crystal	space group	theory	remark	result
monoclinic ordered Hg₀.₅Cd₀.₅O	C2/m	r²SCAN	-	ΔE(VB1–VB2) 0.04 eV
tetragonal CaPdZnSi₂	I-4m2	r²SCAN	-	bulk elastic modulus 100 GPa
monoclinic C₈H₁₆N₂O₄	P2₁/c	HSE06	-	theoretical smallest direct gap 6.37 eV; theoretical band gap in the presence of spin-orbit coupling 6.36 eV
orthorhombic La₃Co₂Zn₉	Immm	r²SCAN	-	average Bader volume per La atom 22.3 Å3; average Bader volume per Co atom 16.6 Å3; average Bader volume per Zn atom 18.0 Å3
Na2PuF6	Immm	r²SCAN	-	volume per atom 13.6 Å³/atom
Nb-1212 (Sr₂GdCu₂NbO₈)	I4/mcm	r²SCAN	-	modulus of elasticity in shear 79.3 GPa; Young's modulus E 201 GPa; lateral contraction ratio ν 0.27; density ρ 6.52 g/cm^3; bulk modulus under hydrostatic loading 140 GPa; AU 0.46
orthorhombic EuPdIn₂	Cmcm	r²SCAN	-	maximum ρλ over the transport axes 18.9 ×10⁻¹⁶ Ω m²; current spin polarisation P -17 %
monoclinic Hg₂As₃Br	C2/c	r2SCAN+rVV10	-	electron effective mass for density of states calculations 0.75 m_0; effective density of states in the conduction band at 300 K 1.6e+19 cm⁻³; energy separation between the two lowest conduction bands 0.83 eV; mh 0.71 m_0; hole DOS effective mass 1.7 m_0; VB effective density of states at 300 K 5.6e+19 cm⁻³
RbLuTe2	P63/mmc	r2SCAN+rVV10	-	me* 0.47 m_0
monoclinic C₆H₆ClN₃O₂	Pc	r2SCAN+rVV10	-	ΔE(VB1–VB2) 0.23 eV
rhombohedral Y₃IrO₆	R-3	r²SCAN	-	electron effective mass for density of states calculations 11 m_0; effective density of states in the conduction band at 300 K 9.1e+20 cm⁻³; energy separation between the two lowest conduction bands 0.00 eV; mh 8.5 m_0; hole DOS effective mass 12 m_0; VB effective density of states at 300 K 1.1e+21 cm⁻³
orthorhombic SrCaNi₂In₄	Amm2	r²SCAN	metallic, and in good metals electrons carry most of the heat	electronic part of the thermal conductivity at 300 K derived from the electrical resistivity via the W–F law 38 W/mK; K/μ 1.81; longitudinal elastic wave velocity (vl) 3.88 km/s; S-wave velocity VS 2.19 km/s; average acoustic velocity 2.43 km/s; Debye temperature 257 K; κ_min 0.58 W/mK